Calculated properties

[PET-MAD-S 1.6 (machine-learned potential)] Zr5C2N3 (R-3m), biaxial ε∥ = -1.5%, (0001) plane: atomic volume = 12.3 Å³ per atom
[r2SCAN] Ti2HfBaO7 (Imma), P = 16 GPa: longest Ti–X distance (X = first-shell neighbor) = 1.989 angstrom, volumetric strain = -7.366 %
[LDA] PbAl2SnO6 (Fm-3m), on the lattice of PbV2SnO6: D(E) averaged from about 0.2 eV below to about 0.2 eV above EF = 0.680 states/eV per atom
[PBE] BaSrHf2O6 (Pmm2), +3% biaxial strain in the (100) plane, other dimensions held: minimum distance from Sr to its nearest neighbors = 2.736 angstrom, longest Sr–X distance (X = first-shell neighbor) = 3.289 angstrom
[SevenNet-0 (machine-learned potential)] La2Ti3AuSi4 (P-4m2): compression modulus = 108 GPa
[PBEsol] NiCoMo2Si2 (R-3m) (remark: doubtful): magnetic moment per atom = 0.30 μB/atom
[LDA] α-NaS (P-62m), biaxial ε∥ = +2%, (0001) plane: reciprocal of the direction-averaged inverse hole effective mass = 1.032 m0
[PBE+U] K2CoSe2O6 (C2/m): largest local spin magnetic moment μ_spin = 2.740 Bohr magnetons
[PET-OMat-S (machine-learned potential)] Sn4S5Te3 (Cm): compression modulus = 33 GPa
[SevenNet-0 (machine-learned potential)] TiSnSrBaO6 (Pmmm): heat of formation = -2.69 eV per atom
[PBEsol] Au2O2Se (I4/mmm) (remark: doubtful): D(E) averaged from about 0.2 eV below to about 0.2 eV above EF = 0.808 states/eV per atom
[LDA] ZrV4N5 (I4/mmm): calculated density = 6.644 g/cc, average nearest-neighbor distance = 1.983 angstrom, lattice constant a = 2.957 angstrom, c-axis length = 20.87 angstrom, V-site bond length averaged over the 6 nearest neighbours = 2.082 angstrom